Simulation summary

At the HSE06-D3(BJ)//r²SCAN+rVV10 with a ωB97M-V cluster correction level, the reaction AsH2* + H* → AsH* + H2(g) (elimination from an adsorbed fragment; the group's H leaves with the other site's H, and its As atom bonds to that site) at two neighbouring atoms of a step's edge (Si-AsH2 and Si-H) on otherwise H-covered Si(001)-2×1 with unrebonded SB steps (4.73 nm² cell) (remark: not checked against measurements) shows a net reaction energy to the desorbed, separated products of 1.00 eV, a ΔE_rxn (adsorbed products, before desorption) of 0.93 eV and a desorption energy of the gas-phase product of 0.08 eV.